Hf3ZrNi2Ga6 (space group R3m) was studied in r²SCAN, where its density of states N(E) averaged over approximately E_F ± 0.4 eV equals 0.680 states/eV per atom, its highest phonon frequency at q = 0 for the cell used in the calculation equals 300.6 1/cm and its ΔE_mix vs. R-3m Hf2NiGa3 and R-3m Zr2NiGa3 equals 0.668 meV/atom. Within r²SCAN, In4AuSb2As3 (space group Imm2) is found to have a mean bond length at the As site for 4-fold coordination of 2.634 Å. AgInSn (space group Ima2) was studied in TPSS (remark: doubtful: it includes the strain energy of another functional's geometry), where its formation energy per atom equals -0.05 eV atom⁻¹. Within r²SCAN, CsKLiBi (space group R3m) is found to have a m_e* of 0.10 m_0.